Computed values

Crystal; System; Theory; Remark; Result
amorphous Si3N4 surface with 4.3 NH2 nm⁻² and 4.3 NH nm⁻²; "reaction [C2H3O2]* + Ru(C6H6)(chd) → [C2H3O2]Ru(C6H6)* + chd (Ru(C6H6)(chd) = (benzene)(1,3-cyclohexadiene)ruthenium) at a full inhibitor layer of acetic acid (bound by AcOH + NH2* → C2H3O2* + NH3; 4.3 per nm²), less one molecule per cell,, supercell area of 1.16 nm²"; rev-vdW-DF2//r2SCAN+rVV10; "not checked against measurements; from a constrained structure, not a true saddle; its edge-sharing tetrahedra may be unusually reactive; one patch of a glass that a learned potential made; the slab has a lower form; the true top may be higher"; "TS energy relative to separated reactants 2.16 eV; activation barrier from the adsorbed state 2.88 eV"
amorphous SiCN:H dielectric whose H atomic fraction is 39% (represented by Si36N22C28H54); reaction Si-CH3 + NH3 → Si-NH2 + CH4 of one molecule with one Si-CH3 bond, one representative site, d(Si–C) = 1.87 Å, attacked Si bound to 2 N + 2 C, leaving C to 3 H + 1 Si, ∠Si–C–X = 107°, 111°, 115°; r2SCAN on r2SCAN+rVV10 geometries; "not checked against measurements; the glass is a bond-switching model; other bonds change too"; relative energy ΔE of the reactant complex (free gas + empty glass = 0) 1.13 eV